the Fe3Co(210) surface (P4/mmm) was studied in RPBE, where its surface energy σ equals 2.33 J m⁻². Within GGA-PBEsol, ordered TiGe0.25Si0.75 (P21/m) is found to have a mass per unit volume of 4.89 g cm⁻³, a formation energy with respect to competing phases of 12 meV per atom and a density of states at the Fermi level of 0.25 per eV per atom. Within r²SCAN, LiHgAsO4 (Cmcm) is found to have a modulus of elasticity in shear of 19 GPa and an E-modulus of 53 GPa. Ni4Pt5 (I4/mmm) was studied in r2SCAN+rVV10, where its formation energy from the elements equals -0.12 eV/atom. Be15VO16 (P1) was studied in r²SCAN, where its mass per unit volume equals 3.19 g cm⁻³, its formation energy with respect to competing phases equals 97 meV per atom and its cohesive energy Ec equals 6.18 eV/atom. the Cr23C6-type Ni20Al3B6(111) surface was studied in the study of adsorption in HSE06 (starting from r2SCAN's structures), where its DFT-HSE06 adsorption energy of atomic chlorine equals -1.686 eV. Within a hydrogen-like model (on r2SCAN's band mass), F on O's site in beta-Ga2O3 (C2/m) (remark: a hydrogen-like estimate) is found to have a donor level below the CBM (HSE06) of 0.03 eV and a HSE06 depth of the defect's deepest level from the nearer band edge of 0.03 eV. the CePtSi2(101) surface (Cmcm) was studied in r²SCAN, where its surface energy σ equals 1.39 J m⁻². Mo3Rh4 (P21/m) was studied in r²SCAN, where its mass per unit volume equals 11.55 g cm⁻³, its formation energy with respect to competing phases equals 20 meV per atom, its cohesive energy Ec equals 5.72 eV/atom and its density of states at the Fermi level equals 0.58 per eV per atom. Within r²SCAN, the ScAsTe(101) surface (Pnma) is found to have a surface energy σ of 0.52 J m⁻². CsHgTe (Immm) was studied in r²SCAN, where its modulus of elasticity in shear equals 9 GPa and its E-modulus equals 22 GPa. Tl2GeSe3 (P-1) was studied in HSE, where its theoretical E_gap equals 1.76 eV. When it is measured, the band gap is 1.7 eV (triclinic).